Q: What does G₀W₀@r²SCAN give for KWSbO₆ [#46]?
A: The theoretical G0W0 band gap is 5.05 eV.

Q: What does r²SCAN+rVV10 give for KMnAs [P4/nmm]?
A: The E_form is -0.69 eV atom⁻¹.

Q: What does DFT-r2SCAN give for a (101̄4) slab of Fe₅Si [#164]?
A: The surface energy γ is 2.51 J m⁻².

Task: estimate the DFT-r2SCAN result for LiPdCu [#99].
Answer: magnetization M 0.00 Bohr magnetons per atom

Q: What does DFT-r2SCAN give for a (001) slab of MoSi2-type TaNi₂ (spin polarization neglected)?
A: The surface energy γ is 2.71 J m⁻².

Q: What does DFT-r2SCAN give for a (202̄1) slab of Sc₃Pd₂Hg₃ [#189]?
A: The surface energy γ is 1.16 J m⁻².

Task: estimate the DFT-r2SCAN result for SrMg₆In₆ [#71].
Answer: E_form -0.23 eV atom⁻¹

Task: estimate the DFT-r2SCAN result for the (310) surface of BaRu4Sb12 [Im-3].
Answer: work function φ 4.20 eV

Q: What does r²SCAN+rVV10 give for Hg₂CdSe₃ [#44]?
A: The magnetization M is 0.00 Bohr magnetons per atom.

Task: estimate the DFT-r2SCAN result for Fe₃Co₄Si [#139].
Answer: theoretical density 7.97 g/cc, E_hull (compound itself excluded from the hull) 13 meV atom⁻¹, E_coh 5.00 eV atom⁻¹ and DOS at the Fermi level 0.23 per eV per atom

Task: estimate the r²SCAN+rVV10 result for La3Cu11 [Immm].
Answer: mean atomic volume 16.6 Å³ per atom

Task: estimate the DFT-r2SCAN result for CdAl₄As₃PSe [#160].
Answer: K_0 73 GPa